Calculated properties

Calculations on Al2Tl2Cd2Ti9C5 (R3m) with r2SCAN+rVV10 yield a formation enthalpy of -0.7 eV atom⁻¹.
Calculations on the (110) surface plane of Pb3Hg (Pm-3m) with r²SCAN yield a surface energy σ of 0.4 J m-2.
With RPBE, we obtain for the (0001) surface plane of Ta11Ti9Ge8C16 (R-3m) (slab: large) a RPBE ΔE_ads(*F) of -0.18 eV.
Calculations on TiTl2O5 (Pnma) with HSE06 yield a calculated direct gap Eg^dir of 1.92 eV, a bandgap calculated with spin–orbit coupling (SOC) of 1.91 eV, a theoretical density of 8.78 g/cc and an energy relative to competing phases of -1 meV per atom.
Calculations on alpha-PbO2-type SnO2 (Pbcn) with r2SCAN, with faces that a learned potential relaxed and DFT didn't yield a formation energy of a 5 nm nanoparticle from MLIP-relaxed slabs (no DFT relaxation) of -1.681 eV atom⁻¹.
Calculations on Si2OTeF4 (Cmcm) with r2SCAN+rVV10 yield a theoretical density of 3.27 g/cc, an energy relative to competing phases of 76 meV per atom and an atomization energy per atom of 4.97 eV atom⁻¹.
Calculations on Ga6In9TlK2O24 (C2/m) with r²SCAN yield a B0 of 156 GPa.
With r²SCAN, we obtain for AlNbCo2 (P63/mmc) a formation enthalpy of -0.3 eV atom⁻¹.
Calculations on Al5Ga3Ge6SiAs9 (Cm) with r²SCAN yield a formation enthalpy of -0.3 eV atom⁻¹.
With HSE06, we obtain for Mg20PdZr9O40 (C2/m) a bandgap calculated with spin–orbit coupling (SOC) of 3.61 eV.
With r²SCAN, we obtain for GaCo4Fe3 (Im-3m) a G of 114 GPa and an E-modulus of 288 GPa.
Calculations on Hf4N5 (I4/m) with r²SCAN yield a theoretical density of 11.53 g/cc, an energy relative to competing phases of 32 meV per atom, an atomization energy per atom of 7.34 eV atom⁻¹ and a N(EF) of 0.16 per eV per atom.